Relaxed structures from a DFT study of these cases:
- an O vacancy with added 2 H near the interface of amorphous Al2O3 on amorphous SiO2
- an O vacancy near the interface of amorphous Al2O3 on amorphous SiO2

They can include metastable forms and reference structures, such as a clean host or a free molecule. Learned potentials proposed many of the starting structures, and made any amorphous part.

A periodic cell (Al52H2O147Si35), relaxed in r2SCAN:
236
Lattice="11 0 0 0 11 0 0 0 24.3453" pbc="T T T"
Al 2.469 8.413 0.078
Al 5.354 0.932 0.181
Al 2.566 2.916 0.152
O 2.927 6.261 0.189
Si 7.207 7.373 0.187
O 4.29 8.572 0.305
O 1.147 1.927 0.422
Si 8.984 5.114 0.402
O 4.108 2.135 0.548
Al 6.071 4.773 0.549
O 2.573 10.193 0.717
Al 1.103 0.169 0.793
Al 10.595 2.772 0.855
O 7.724 4.311 1.115
O 6.165 6.504 1.144
O 9.451 1.559 1.15
Al 9.912 7.734 1.234
O 8.151 8.295 1.186
O 9.607 6.008 1.647
O 1.937 7.92 1.706
O 5.182 0.146 1.779
O 2.691 3.755 1.77
Al 4.128 9.721 1.781
Al 2.435 6.225 1.913
O 5.497 4.083 2.043
Al 4.212 2.953 2.2
O 10.981 3.541 2.402
Al 8.531 1.266 2.54
O 0.737 10.832 2.519
O 10.59 8.526 2.582
O 5.72 8.553 2.671
Al 7.416 9.11 2.72
O 7.532 10.835 2.758
Al 5.476 6.792 2.858
Al 1.376 9.15 2.887
Al 7.173 4.089 2.967
Al 10.362 5.127 3.016
O 1.254 5.527 3.039
O 7.119 2.26 3.119
O 3.753 6.408 3.147
Al 1.567 3.666 3.222
Al 5.947 0.852 3.284
O 3.175 9.73 3.278
O 4.466 1.998 3.65
O 8.792 4.352 3.691
Al 0.36 0.846 3.909
O 9.644 1.347 3.922
O 1.695 1.981 3.909
O 6.413 5.617 3.864
O 8.374 8.364 3.97
O 10.14 6.277 4.316
Al 10.229 8.007 4.292
O 2.846 4.042 4.433
O 1.018 8.535 4.522
Al 3.027 5.755 4.73
O 5.573 10.798 4.679
Al 3.923 10.165 4.819
Al 3.2 2.298 4.996
Al 9.1 5.197 5.337
Al 9.407 2.365 5.357
O 10.883 3.298 5.389
O 0.246 10.884 5.44
O 3.021 0.489 5.621
Al 6.207 5.966 5.672
O 6.067 7.793 5.665
Al 7.841 8.23 5.664
O 4.387 5.77 5.827
O 3.601 8.702 5.766
O 7.988 6.416 6.043
Al 1.906 8.293 5.984
O 8.368 3.632 6.054
O 1.944 6.533 6.057
O 9.83 8.367 6.107
O 7.957 10.022 6.07
Al 6.468 10.979 6.254
Al 9.676 10.394 6.415
Al 1.588 0.132 6.567
O 6.544 1.624 6.643
O 9.487 1.214 6.685
O 3.513 2.955 6.701
O 10.295 5.468 6.698
O 6.073 4.585 6.946
Al 10.944 3.902 7.002
Al 4.915 8.276 6.981
Al 7.072 3.154 7.126
Al 4.316 4.571 7.244
O 5.542 9.931 7.24
O 1.601 9.501 7.342
Al 9.81 6.94 7.517
O 1.248 1.419 7.714
O 1.499 4.209 7.692
Al 1.79 5.927 7.749
Al 2.485 2.799 8.242
O 10.031 10.476 8.189
Al 10.456 1.287 8.286
O 10.083 3.078 8.343
O 3.468 5.891 8.308
O 0.463 6.991 8.378
O 6.098 7.642 8.351
O 8.8 8.08 8.471
O 3.886 8.757 8.581
O 8.668 5.647 8.682
O 7.281 3.311 8.95
O 4.196 3.669 8.985
Al 7.547 6.946 9.02
Al 2.335 9.368 8.978
Al 5.589 9.461 8.994
Al 8.893 9.63 9.242
Al 8.924 4.027 9.281
O 7.225 10.157 9.431
O 5.021 0.195 9.57
Al 5.772 3.694 9.846
O 1.893 2.708 9.949
O 2.379 10.83 9.998
Al 3.628 5.352 10.092
Al 0.571 6.872 10.148
O 10.755 1.048 10.166
O 1.669 5.466 10.167
Al 6.583 0.55 10.435
O 5.515 5.367 10.401
O 1.749 8.258 10.351
H 5.487 8.648 10.58
Al 1.458 1.246 10.82
O 8.172 1.185 10.836
O 9.718 4.113 10.837
O 7.532 7.078 10.821
O 9.51 9.877 10.842
Al 3.969 0.016 10.928
O 10.168 7.253 11.02
O 5.75 2.391 11.081
Si 9.555 0.432 11.175
O 3.85 6.897 11.159
Al 1.427 3.978 11.259
Al 5.708 7.064 11.271
Si 2.752 7.97 11.642
O 3.231 4.166 11.68
Si 8.836 7.177 11.894
O 5.569 10.881 11.891
H 3.42 9.255 11.982
O 2.946 0.871 12.086
O 7.49 3.884 12.126
O 0.851 2.391 12.197
Si 9.043 4.312 12.292
Si 6.305 2.921 12.556
O 0.789 4.997 12.573
O 10.015 0.723 12.7
O 8.945 5.831 12.788
O 1.877 7.422 12.854
O 5.901 7.591 12.94
O 8.433 8.306 12.981
Si 10.66 2.087 13.307
O 5.227 3.857 13.328
Si 3.619 4.031 13.268
O 6.711 1.625 13.445
O 9.655 3.327 13.398
Si 5.926 0.195 13.461
Si 1.523 5.979 13.585
Si 3.11 1.086 13.716
Si 7.019 8.361 13.806
O 3.028 2.676 13.971
O 2.958 5.298 14.042
O 6.728 9.964 14.061
O 4.509 0.441 14.191
O 1.978 0.224 14.457
O 0.032 1.799 14.847
O 0.555 6.376 14.788
O 7.164 7.747 15.291
Si 0.92 0.686 15.605
Si 10.918 6.539 16.246
O 0.094 10.437 16.159
O 9.739 5.457 16.503
O 10.3 8.022 16.467
O 1.729 1.348 16.81
Si 6.879 7.864 16.875
O 5.385 7.315 17.179
O 1.105 6.314 17.304
O 7.076 9.446 17.318
Si 10.642 9.369 17.291
O 8.156 1.203 17.674
O 1.701 3.772 17.664
O 7.767 6.757 17.657
Si 8.809 5.541 17.838
O 3.211 8.359 17.9
O 8.168 4.035 18.036
Si 1.839 2.246 18.131
O 9.415 9.964 18.136
Si 7.943 10.599 18.127
O 3.407 5.716 18.233
Si 1.851 5.264 18.258
Si 4.217 7.133 18.255
O 0.733 9.036 18.415
Si 8.008 2.535 18.668
O 3.285 1.998 18.821
Si 2.218 9.011 18.991
O 9.747 6.079 19.051
O 0.73 1.767 19.233
O 6.529 2.297 19.315
O 2.641 10.52 19.285
O 7.245 10.752 19.587
O 1.124 5.235 19.716
O 4.737 7.261 19.8
Si 3.327 0.814 19.933
O 9.061 2.449 19.919
Si 6.34 0.95 20.223
O 4.821 0.46 20.294
Si 10.695 5.745 20.326
O 2.357 8.097 20.324
Si 0.797 1.42 20.837
Si 3.7 7.513 21.036
O 9.759 4.715 21.141
O 2.387 1.272 21.193
O 0.001 0.102 21.288
Si 9.58 3.148 21.305
O 0.043 6.858 21.405
O 6.702 1.27 21.727
O 0.068 2.599 21.659
O 3.426 6.186 21.903
O 4.365 8.632 21.988
O 9.989 8.989 22.215
O 8.543 2.863 22.509
Si 0.096 7.877 22.647
Si 10.206 10.533 22.602
O 8.786 0.26 22.841
Si 7.758 1.498 22.913
O 1.613 8.356 22.941
O 2.577 4.018 23.207
Si 3.495 5.333 23.277
Si 5.12 9.092 23.312
O 6.541 8.3 23.429
O 5.2 10.661 23.392
O 5.036 4.891 23.561
O 8.105 6.19 23.847
O 0.026 10.55 23.975
O 10.592 7.328 24.079
O 6.88 1.697 24.25
O 10.114 4.149 24.222

A periodic cell (Al52H2O147Si35, charge -1, net moment 1 μB), relaxed in r2SCAN:
236
Lattice="11 0 0 0 11 0 0 0 24.3453" pbc="T T T"
Al 2.331 8.719 0.02
Al 5.347 0.994 0.144
Al 2.502 2.91 0.135
Si 7.11 7.416 0.201
O 2.971 6.143 0.281
O 4.156 8.674 0.255
O 1.02 1.987 0.358
Si 8.889 5.171 0.435
O 4.083 2.17 0.51
Al 5.989 4.803 0.589
O 2.506 10.403 0.652
Al 0.964 0.266 0.802
Al 10.497 2.834 0.874
O 6.051 6.553 1.141
O 9.411 1.566 1.189
O 7.64 4.37 1.165
Al 9.827 7.787 1.212
O 8.056 8.345 1.188
O 1.833 8.058 1.596
O 9.515 6.072 1.669
Al 4.098 9.806 1.747
O 5.178 0.213 1.757
O 2.596 3.652 1.773
Al 2.345 6.375 1.893
O 5.404 4.128 2.083
Al 4.147 2.952 2.184
O 10.87 3.586 2.427
O 0.64 10.903 2.523
Al 8.487 1.32 2.594
O 5.606 8.621 2.649
O 10.483 8.585 2.572
Al 7.326 9.152 2.749
Al 5.356 6.847 2.842
O 7.487 10.882 2.813
O 1.153 5.588 2.917
Al 1.269 9.216 2.863
Al 7.099 4.171 3.024
Al 10.273 5.19 3.045
O 7.061 2.322 3.121
Al 1.491 3.739 3.189
O 3.627 6.539 3.171
O 3.068 9.854 3.179
Al 5.906 0.909 3.312
O 4.385 2.015 3.649
O 8.71 4.441 3.748
Al 0.305 0.907 3.943
O 1.601 2.071 3.939
O 6.309 5.725 3.863
O 9.594 1.426 3.976
O 8.222 8.338 3.981
Al 10.146 8.057 4.292
O 2.749 4.139 4.409
O 10.157 6.316 4.384
O 0.975 8.543 4.467
Al 3.787 10.331 4.701
O 5.486 10.814 4.68
Al 2.972 5.831 4.776
Al 3.118 2.401 4.999
Al 9.364 2.443 5.424
Al 9.132 5.248 5.445
O 0.246 10.932 5.446
O 10.785 3.463 5.467
O 2.957 0.59 5.613
O 3.485 8.839 5.604
Al 6.183 6.013 5.714
O 4.364 5.804 5.795
Al 7.881 8.258 5.752
O 7.941 6.431 5.989
O 6.063 7.823 6.045
Al 1.796 8.358 5.975
O 9.769 8.61 5.975
O 8.35 3.698 6.147
O 1.92 6.616 6.142
O 7.854 10.082 6.116
Al 6.393 0.048 6.272
Al 9.617 10.438 6.381
O 6.494 1.721 6.465
Al 1.56 0.186 6.604
O 9.477 1.261 6.709
O 3.489 3.034 6.668
Al 4.689 8.544 6.832
O 10.262 5.543 6.875
O 6.049 4.65 6.965
Al 7.009 3.193 7.147
Al 10.894 3.931 7.143
Al 4.301 4.632 7.259
O 5.472 10.043 7.349
O 1.651 9.542 7.362
O 1.192 1.514 7.668
O 1.486 4.264 7.734
Al 1.821 5.976 7.878
Al 9.877 6.668 8.124
Al 2.499 2.852 8.238
O 9.958 10.466 8.16
Al 10.444 1.272 8.327
O 3.532 5.968 8.29
O 10.064 3.064 8.503
O 3.96 8.58 8.451
O 8.727 7.987 8.577
O 0.546 6.953 8.682
O 7.18 3.2 8.939
O 8.691 5.522 8.929
O 4.097 3.736 8.963
Al 2.501 9.386 8.984
Al 5.611 9.416 9.087
Al 8.785 9.658 9.193
O 7.153 10.366 9.329
Al 8.783 3.809 9.512
Al 7.678 6.842 9.475
O 6.199 7.774 9.637
O 2.671 0.004 9.668
O 5.218 1.444 9.729
O 1.931 2.671 9.923
Al 5.599 3.339 9.935
O 10.998 0.811 10.123
Al 3.749 5.389 10.06
O 1.873 5.401 10.218
Al 6.822 0.895 10.351
O 8.528 1.322 10.449
O 5.564 5.19 10.407
O 1.946 8.428 10.404
Al 4.293 0.156 10.631
Al 0.903 6.917 10.56
Al 1.67 1.143 10.741
O 9.377 9.848 10.809
O 10.265 7.217 11.041
Si 9.699 0.385 11.069
O 9.333 3.985 11.129
H 4.017 9.307 11.084
Al 1.65 3.852 11.25
O 7.749 6.621 11.22
O 4.012 6.907 11.183
Al 5.835 6.846 11.268
O 6.364 2.746 11.432
O 5.944 0.081 11.745
O 3.405 3.978 11.728
Si 3.044 8.145 11.72
O 3.126 0.732 11.937
Si 9.088 7.041 12.111
O 0.992 2.181 12.164
O 1.749 7.085 12.333
O 0.849 4.723 12.547
O 9.989 0.679 12.623
Si 9.166 4.307 12.69
O 5.985 7.788 12.756
Si 6.527 3.106 12.991
H 3.192 8.796 13.038
O 9.492 5.832 13.091
O 8.598 8.231 13.086
O 7.643 4.204 13.216
Si 10.806 1.927 13.277
Si 3.666 3.914 13.337
Si 6.159 0.261 13.361
Si 1.543 5.856 13.423
Si 3.262 0.94 13.572
O 9.929 3.215 13.575
O 5.235 3.839 13.639
O 6.891 1.672 13.688
Si 7.104 8.412 13.722
O 3.073 2.509 13.94
O 4.687 0.358 14.016
O 2.955 5.224 13.999
O 6.947 10.018 13.969
O 2.203 0.037 14.387
O 0.679 6.412 14.658
O 0.172 1.496 14.785
O 7.043 7.74 15.198
Si 1.153 0.488 15.536
Si 0.016 6.459 16.115
O 0.402 10.22 16.149
O 9.842 5.368 16.386
O 10.363 7.912 16.422
O 1.885 1.254 16.739
Si 6.891 7.814 16.792
O 1.198 6.199 17.177
O 5.429 7.262 17.225
Si 10.737 9.248 17.244
O 7.128 9.385 17.257
O 7.832 6.688 17.479
O 8.197 1.157 17.564
O 1.74 3.675 17.665
Si 8.88 5.487 17.697
O 8.228 3.986 17.925
O 3.214 8.257 17.906
O 9.493 9.948 17.975
Si 8.008 10.554 18.016
Si 1.911 2.135 18.07
Si 1.892 5.187 18.205
O 3.455 5.628 18.236
Si 4.246 7.056 18.272
O 0.718 8.888 18.466
Si 8.055 2.487 18.554
O 3.347 1.912 18.792
O 9.777 6.051 18.938
Si 2.221 8.915 18.991
O 0.796 1.617 19.158
O 6.577 2.243 19.212
O 2.667 10.425 19.258
O 7.336 10.714 19.495
O 1.138 5.239 19.652
O 9.111 2.395 19.806
O 4.739 7.198 19.828
Si 3.379 0.717 19.888
Si 6.399 0.894 20.12
O 4.888 0.363 20.203
Si 10.694 5.729 20.239
O 2.35 8.024 20.335
Si 0.851 1.365 20.78
O 9.751 4.68 21.023
O 2.438 1.184 21.149
Si 3.699 7.483 21.053
Si 9.629 3.106 21.184
O 0.017 0.105 21.33
O 10.992 6.821 21.366
O 0.144 2.616 21.511
O 6.744 1.232 21.627
O 4.323 8.681 21.944
O 3.431 6.2 21.972
O 9.954 8.978 22.156
O 8.624 2.795 22.406
Si 0.03 7.844 22.609
Si 10.181 10.505 22.6
Si 7.764 1.487 22.835
O 8.761 0.22 22.85
O 1.542 8.347 22.905
O 2.555 4 23.18
Si 3.488 5.303 23.322
Si 5.048 9.148 23.28
O 6.448 8.335 23.436
O 5.163 10.715 23.363
O 5.038 4.843 23.542
O 8.01 6.233 23.868
O 10.968 10.477 24.002
O 6.869 1.745 24.149
O 10.498 7.342 24.052
O 9.992 4.192 24.231

A periodic cell (Al52H2O147Si35, charge -1, net moment 1 μB), relaxed in r2SCAN:
236
Lattice="11 0 0 0 11 0 0 0 24.3453" pbc="T T T"
Al 2.375 8.687 0.036
Al 2.52 2.92 0.14
Al 5.337 0.972 0.157
Si 7.133 7.395 0.2
O 2.994 6.151 0.285
O 4.196 8.65 0.265
O 1.054 1.98 0.364
Si 8.918 5.156 0.434
O 4.08 2.152 0.513
Al 6.022 4.795 0.584
O 2.539 10.373 0.652
Al 1.014 0.252 0.795
Al 10.531 2.827 0.871
O 9.415 1.581 1.159
O 7.673 4.347 1.156
O 6.097 6.537 1.171
Al 9.847 7.778 1.22
O 8.084 8.345 1.16
O 1.889 8.038 1.617
O 9.537 6.063 1.668
O 5.182 0.194 1.762
O 2.626 3.67 1.777
Al 4.156 9.749 1.784
Al 2.392 6.356 1.917
O 5.437 4.092 2.06
Al 4.165 2.942 2.183
O 10.913 3.571 2.425
O 0.691 10.891 2.514
Al 8.508 1.304 2.566
O 5.637 8.616 2.627
O 10.536 8.576 2.56
Al 7.361 9.142 2.722
O 7.51 10.868 2.779
O 1.183 5.579 2.93
Al 5.406 6.841 2.898
Al 1.318 9.203 2.868
Al 7.113 4.139 3.02
Al 10.302 5.169 3.033
O 7.089 2.297 3.134
Al 1.527 3.74 3.205
O 3.669 6.526 3.206
O 3.111 9.819 3.207
Al 5.918 0.897 3.291
O 4.416 2.018 3.651
O 8.734 4.42 3.724
Al 0.346 0.898 3.92
O 9.633 1.404 3.932
O 1.645 2.063 3.936
O 6.306 5.641 3.887
O 8.284 8.293 3.909
Al 10.191 8.027 4.27
O 2.8 4.14 4.422
O 10.174 6.288 4.373
O 1.012 8.502 4.462
O 5.511 10.809 4.648
Al 3.833 10.26 4.748
Al 3.003 5.831 4.813
Al 3.148 2.374 4.998
Al 9.394 2.412 5.377
O 10.82 3.428 5.416
Al 9.12 5.229 5.409
O 0.281 10.907 5.411
O 2.992 0.552 5.62
O 3.497 8.774 5.646
Al 6.19 5.994 5.733
O 6.054 7.832 5.685
Al 7.881 8.232 5.663
O 4.346 5.887 5.92
O 7.948 6.412 5.995
Al 1.805 8.322 5.984
O 9.799 8.556 5.954
O 7.92 10.065 5.986
O 8.355 3.65 6.097
O 1.902 6.579 6.175
Al 6.451 10.983 6.205
Al 9.659 10.391 6.338
Al 1.578 0.148 6.584
O 6.5 1.626 6.58
O 9.499 1.217 6.652
O 3.443 3.017 6.674
O 10.246 5.509 6.846
Al 4.763 8.34 6.817
O 6.009 4.521 6.873
Al 7.036 3.136 7.118
Al 10.908 3.917 7.075
O 5.58 9.874 7.195
Al 4.286 4.592 7.294
O 1.604 9.509 7.352
O 1.214 1.445 7.696
O 1.462 4.221 7.758
Al 1.76 5.939 7.895
Al 9.78 6.689 8.036
O 10.006 10.438 8.123
Al 10.434 1.245 8.274
Al 2.476 2.802 8.256
O 10.04 3.035 8.378
O 3.45 5.856 8.417
O 3.936 8.701 8.442
O 8.655 8.011 8.493
O 0.46 6.94 8.65
O 7.237 3.257 8.944
O 4.186 3.568 8.941
O 8.643 5.586 8.895
Al 5.606 9.601 8.947
Al 2.401 9.332 8.979
Al 7.383 6.906 9.22
Al 8.827 9.627 9.155
O 7.251 10.402 9.226
Al 8.884 3.918 9.389
O 5.013 0.218 9.574
Al 5.717 3.652 9.83
O 6.091 8.079 9.82
O 2.393 10.852 9.888
O 1.874 2.647 9.95
O 10.749 0.945 10.14
Al 3.607 5.378 10.219
O 1.706 5.383 10.267
Al 6.607 0.646 10.409
O 5.468 5.288 10.436
O 1.871 8.318 10.393
Al 0.747 6.883 10.503
Al 1.471 1.144 10.768
O 9.387 9.811 10.781
O 8.211 1.214 10.889
O 9.746 3.979 10.907
Al 3.986 10.843 10.931
H 3.951 9.206 11.022
O 5.801 2.399 11.1
O 7.62 6.681 11.065
O 10.177 7.183 11.086
Si 9.545 0.348 11.155
Al 1.434 3.843 11.271
O 3.925 6.91 11.281
Al 5.779 7.014 11.274
O 3.246 4.069 11.694
Si 2.856 8.06 11.755
O 5.703 10.872 11.853
Si 8.913 6.991 12.032
O 2.982 0.73 12.083
O 0.876 2.205 12.187
O 7.523 3.933 12.21
Si 9.117 4.197 12.38
O 1.638 7.055 12.399
Si 6.341 2.947 12.578
O 10.059 0.529 12.685
O 0.748 4.674 12.685
O 5.909 7.784 12.86
H 3.013 8.917 12.939
O 9.181 5.689 12.973
O 8.514 8.17 13.073
Si 10.686 1.902 13.288
Si 3.629 3.968 13.276
Si 6.033 0.194 13.417
O 9.623 3.087 13.418
O 5.24 3.86 13.352
O 6.751 1.655 13.466
Si 1.469 5.831 13.494
Si 3.187 0.989 13.693
Si 7.067 8.4 13.781
O 3.081 2.584 13.96
O 2.939 5.256 14.005
O 6.906 10.017 14.044
O 4.604 0.37 14.154
O 2.099 0.13 14.509
O 0.599 6.404 14.715
O 0.083 1.65 14.829
O 7.073 7.748 15.265
Si 1.008 0.596 15.608
Si 10.953 6.502 16.176
O 0.201 10.344 16.183
O 9.779 5.413 16.447
O 10.317 7.968 16.455
O 1.762 1.313 16.82
Si 6.868 7.841 16.851
O 1.141 6.261 17.235
O 5.392 7.288 17.224
Si 10.667 9.304 17.291
O 7.083 9.417 17.313
O 8.18 1.173 17.643
O 7.785 6.719 17.578
O 1.708 3.736 17.684
Si 8.836 5.516 17.771
O 3.209 8.329 17.925
O 8.198 4.008 17.988
Si 1.852 2.207 18.136
O 9.431 9.932 18.099
Si 7.961 10.572 18.1
Si 1.856 5.241 18.241
O 3.414 5.687 18.249
Si 4.218 7.106 18.287
O 0.716 8.957 18.454
Si 8.027 2.511 18.626
O 3.295 1.963 18.833
O 9.754 6.074 18.994
Si 2.207 8.97 19.013
O 0.744 1.719 19.236
O 6.54 2.274 19.262
O 2.627 10.48 19.31
O 7.271 10.74 19.565
O 1.117 5.255 19.694
O 4.727 7.232 19.835
Si 3.334 0.775 19.939
O 9.071 2.43 19.886
Si 6.353 0.937 20.186
O 4.839 0.424 20.266
Si 10.679 5.751 20.288
O 2.337 8.051 20.339
Si 0.812 1.415 20.847
O 9.736 4.713 21.084
Si 3.686 7.504 21.064
O 2.401 1.244 21.202
O 10.997 0.122 21.339
Si 9.589 3.144 21.265
O 10.997 6.859 21.386
O 0.091 2.632 21.617
O 6.71 1.288 21.683
O 3.429 6.213 21.974
O 4.318 8.695 21.956
O 9.95 8.998 22.188
O 8.57 2.85 22.477
Si 0.042 7.874 22.633
Si 10.17 10.529 22.62
O 8.751 0.255 22.85
Si 7.745 1.514 22.889
O 1.557 8.369 22.92
O 2.583 4.007 23.182
Si 3.511 5.313 23.325
Si 5.075 9.13 23.287
O 6.461 8.291 23.42
O 5.211 10.694 23.367
O 5.065 4.866 23.539
O 8.035 6.213 23.864
O 10.968 10.509 24.01
O 10.524 7.343 24.064
O 6.859 1.741 24.21
O 10.042 4.197 24.235

A periodic cell (Al52H2O147Si35, charge -2), relaxed in r2SCAN:
236
Lattice="11 0 0 0 11 0 0 0 24.3453" pbc="T T T"
Al 2.521 2.935 0.144
Al 2.381 8.713 0.064
Al 5.336 0.979 0.162
Si 7.138 7.418 0.222
O 2.997 6.166 0.305
O 4.197 8.672 0.269
O 1.054 1.994 0.364
Si 8.915 5.175 0.443
O 4.082 2.167 0.506
Al 6.017 4.84 0.604
O 2.542 10.397 0.667
Al 1.016 0.267 0.813
Al 10.533 2.846 0.874
O 9.414 1.599 1.145
O 7.668 4.361 1.15
O 6.112 6.567 1.209
Al 9.857 7.795 1.243
O 8.1 8.377 1.158
O 1.908 8.058 1.641
O 9.535 6.08 1.675
O 5.181 0.209 1.763
O 2.625 3.682 1.777
Al 4.176 9.75 1.823
Al 2.408 6.376 1.947
O 5.436 4.095 2.052
Al 4.163 2.954 2.185
O 10.912 3.586 2.425
O 0.697 10.899 2.527
Al 8.503 1.322 2.555
O 5.64 8.649 2.613
O 10.557 8.586 2.58
Al 7.366 9.167 2.719
O 7.512 10.886 2.768
O 1.174 5.593 2.921
Al 1.343 9.214 2.913
Al 7.112 4.14 3.017
Al 10.3 5.182 3.044
Al 5.421 6.889 2.979
O 7.084 2.307 3.126
Al 1.528 3.758 3.21
O 3.679 6.54 3.241
O 3.131 9.811 3.244
Al 5.909 0.908 3.302
O 4.418 2.034 3.648
O 8.731 4.433 3.715
Al 0.338 0.916 3.929
O 9.624 1.425 3.917
O 1.645 2.075 3.922
O 6.307 5.614 3.886
O 8.28 8.29 3.884
Al 10.204 8.038 4.286
O 2.803 4.154 4.418
O 10.159 6.298 4.383
O 1.032 8.488 4.495
O 5.507 10.815 4.641
Al 3.858 10.197 4.82
Al 3.014 5.834 4.867
Al 3.144 2.357 4.989
Al 9.373 2.419 5.373
O 10.813 3.414 5.401
Al 9.095 5.239 5.418
O 0.248 10.925 5.404
O 6.026 7.826 5.519
O 2.974 0.526 5.606
Al 7.847 8.247 5.634
Al 6.188 5.993 5.707
O 3.531 8.693 5.68
O 9.763 8.595 5.922
O 4.367 5.884 5.956
O 7.927 6.43 6.019
Al 1.843 8.288 6.022
O 7.864 10.061 6.017
O 8.316 3.652 6.071
O 1.913 6.542 6.222
Al 6.388 10.98 6.238
Al 9.615 10.401 6.341
Al 1.557 0.135 6.575
O 9.461 1.226 6.644
O 6.474 1.634 6.578
O 3.448 3.005 6.643
O 10.23 5.481 6.834
O 6.039 4.571 6.919
Al 4.855 8.237 6.878
Al 7.014 3.138 7.128
Al 10.94 3.908 7.056
O 5.444 9.918 7.185
Al 4.307 4.548 7.319
O 1.56 9.506 7.325
O 1.193 1.454 7.669
O 1.485 4.201 7.747
Al 1.802 5.909 7.985
Al 9.845 6.643 8.057
O 9.956 10.465 8.127
O 6.088 7.578 8.186
Al 10.419 1.259 8.269
Al 2.499 2.775 8.255
O 10.023 3.052 8.345
O 3.5 5.785 8.449
O 3.837 8.636 8.445
O 8.776 7.986 8.466
O 0.477 6.903 8.647
O 8.573 5.561 8.823
O 4.229 3.449 8.887
Al 5.509 9.38 8.937
O 7.2 3.251 8.951
Al 7.441 6.919 9.037
Al 2.327 9.319 8.978
Al 8.858 9.577 9.181
Al 8.835 3.896 9.344
O 7.177 10.07 9.342
O 4.926 10.964 9.696
O 1.856 2.669 9.937
Al 5.678 3.594 9.878
O 2.296 10.848 9.857
O 10.706 1.019 10.131
O 1.7 5.404 10.232
Al 3.589 5.454 10.274
O 1.832 8.305 10.337
O 5.46 5.288 10.434
Al 6.505 0.385 10.463
H 5.565 8.467 10.46
Al 0.765 6.932 10.569
O 8.101 1.109 10.763
Al 1.481 1.159 10.756
O 7.494 7.007 10.85
O 9.462 9.829 10.786
O 9.64 3.987 10.876
O 10.101 7.175 10.97
Si 9.501 0.387 11.113
O 5.711 2.341 11.143
Al 3.841 10.519 11.055
Al 1.429 3.873 11.245
O 3.875 6.926 11.303
Al 5.685 7.021 11.348
O 3.232 4.094 11.683
Si 2.948 8.257 11.83
Si 8.817 7.119 11.896
O 2.96 0.78 12.043
O 5.69 10.738 11.959
O 0.833 2.258 12.172
O 7.441 3.868 12.214
Si 9.009 4.246 12.335
O 1.54 7.166 12.351
Si 6.265 2.874 12.6
O 0.71 4.768 12.609
O 9.923 0.665 12.657
O 8.952 5.78 12.811
O 5.96 7.566 12.997
O 8.469 8.27 12.994
Si 10.626 2 13.259
Si 3.58 3.988 13.274
H 3.274 8.321 13.32
O 9.62 3.238 13.423
O 5.186 3.81 13.393
Si 1.442 5.926 13.426
Si 5.967 0.144 13.492
O 6.719 1.598 13.502
Si 3.123 1.023 13.65
Si 7.067 8.354 13.835
O 2.988 2.616 13.95
O 2.889 5.298 13.964
O 4.526 0.419 14.181
O 6.774 9.942 14.181
O 2.014 0.166 14.455
O 0.561 6.423 14.689
O 0.004 1.698 14.805
O 7.234 7.708 15.321
Si 0.943 0.64 15.561
Si 10.956 6.525 16.158
O 0.14 10.392 16.164
O 9.778 5.444 16.458
O 10.32 7.989 16.46
O 1.708 1.341 16.784
Si 6.918 7.837 16.884
O 1.148 6.279 17.218
O 5.425 7.297 17.218
Si 10.673 9.332 17.279
O 7.106 9.418 17.347
O 8.209 1.178 17.66
O 1.699 3.755 17.676
O 7.797 6.724 17.672
Si 8.867 5.53 17.801
O 3.241 8.338 17.918
O 8.242 4.016 18.012
Si 1.839 2.219 18.104
O 9.452 9.934 18.137
Si 7.984 10.577 18.122
Si 1.869 5.261 18.22
O 3.432 5.695 18.215
Si 4.243 7.11 18.271
O 0.752 8.99 18.417
Si 8.06 2.519 18.638
O 3.292 1.969 18.782
O 9.802 6.083 19.013
Si 2.233 8.985 18.995
O 0.749 1.732 19.226
O 6.567 2.296 19.263
O 2.655 10.494 19.294
O 7.29 10.759 19.585
O 1.162 5.28 19.693
O 4.73 7.223 19.83
Si 3.349 0.8 19.906
O 9.092 2.427 19.906
O 4.853 0.463 20.244
Si 6.371 0.962 20.19
Si 10.724 5.757 20.305
O 2.351 8.075 20.33
Si 0.83 1.424 20.835
O 9.775 4.714 21.09
Si 3.694 7.516 21.062
O 2.424 1.269 21.173
O 0.026 0.127 21.332
Si 9.613 3.148 21.28
O 0.035 6.853 21.417
O 0.115 2.632 21.624
O 6.716 1.316 21.689
O 4.342 8.701 21.948
O 3.423 6.234 21.982
O 9.981 9.005 22.181
O 8.59 2.855 22.488
Si 10.192 10.539 22.614
Si 0.067 7.887 22.652
O 8.765 0.26 22.822
Si 7.759 1.519 22.895
O 1.581 8.387 22.936
O 2.594 4.027 23.188
Si 3.513 5.34 23.34
Si 5.075 9.146 23.293
O 6.463 8.311 23.438
O 5.207 10.712 23.356
O 5.073 4.91 23.547
O 8.037 6.239 23.875
O 10.979 10.531 24.009
O 10.54 7.373 24.083
O 6.871 1.727 24.215
O 10.041 4.218 24.238
